(001) Na₂LiNi₃O₆ surface (P-1), 12.4 Å thin film / DFT (PBEsol) (remark: doubtful) / DOS near EF (about ±0.2 eV) 0.211 states/eV per atom / spin polarization ratio near the Fermi energy 95.24 %
LuH₂, thin film exposing the (111) face, ~14 Å thick, outermost H replaced by I / DFT (PBE) / DOS near EF (about ±0.2 eV) 0.151 states/eV per atom
ZrNi, thin film exposing the (001) face, ~8 Å thick, outermost Ni replaced by Pt / revPBE+SOC / DOS near EF (about ±0.2 eV) 0.894 states/eV per atom
ordered Zr₀.₅Ti₀.₅WN (Amm2) / r2SCAN meta-GGA (remark: doubtful: the cell's symmetry or starting geometry may have kept it from a lower structure) / DOS near EF (about ±0.2 eV) 0.663 states/eV per atom
(110) B1 HfN surface, 6.4 Å thin film / DFT (PBEsol) (remark: doubtful) / DOS near EF (about ±0.2 eV) 0.356 states/eV per atom
(010) beta-WP₂ surface, 5.6 Å thin film / RPBE / DOS near EF (about ±0.2 eV) 0.736 states/eV per atom
CuPt (P4/mmm) / DFT (PBE) (remark: doubtful) / DOS near EF (about ±0.2 eV) 0.895 states/eV per atom
(001) rock-salt LuS surface, 15.9 Å thin film / r²SCAN+D3(BJ)+SOC / DOS near EF (about ±0.2 eV) 0.327 states/eV per atom
AlRu, (110) film, about 8 Å thick, with Ti for the outermost Al / DFT-LDA / DOS near EF (about ±0.2 eV) 0.803 states/eV per atom
(0001) D019 Mg₀.₂₅Cd₀.₇₅ surface, 10.0 Å thin film / DFT (PBE) (remark: doubtful) / DOS near EF (about ±0.2 eV) 0.372 states/eV per atom
(110) α-Fe surface, 5.9 Å thin film / RPBE / DOS near EF (about ±0.2 eV) 1.036 states/eV per atom / spin polarization ratio near the Fermi energy -34.97 % / highest spin moment of any atom 2.605 μB
NiSi, (100) film, about 8 Å thick, with Al for the outermost Si / DFT (PBEsol) / DOS near EF (about ±0.2 eV) 0.540 states/eV per atom
TaSe₂ (P6₃/mmc), freestanding sheet, 5-layer / DFT-LDA / DOS near EF (about ±0.2 eV) 0.806 states/eV per atom
Ni₂AlAs (Pmc2₁) / DFT (PBE) / DOS near EF (about ±0.2 eV) 0.352 states/eV per atom
NiAs-type NiBi (P63/mmc), (10-10) surface, 7.1 Å film / DFT (PBEsol) / DOS near EF (about ±0.2 eV) 0.930 states/eV per atom
(001) NaCl-type LuBi surface, 12.3 Å thin film / optB86b-vdW / DOS near EF (about ±0.2 eV) 0.155 states/eV per atom